First-principles data

| compound | case | method | remark | shortest bond length Si-Ti [Å] | longest bond length Si-Ti [Å] | bond length Si-Si [Å] | bond length Si-C (to the adsorbate) [Å] |
|---|---|---|---|---|---|---|---|
| pristine (001) facet of C54-type TiSi2 | surface Si atom (bonded to 4 Ti and 2 Si, and to C of the adsorbate; level with the adsorbate-free surface's top heavy atom; one of 2 alike) beside reacted CF2 (split into CF (on Si and Ti) and F (on Ti)), surface coverage 0.64 nm⁻² | r2SCAN+rVV10 | the thin slab distorts; the surface is metastable, as it has a lower form; other products may be lower | 2.54 | 2.83 | 2.60 | 1.86 |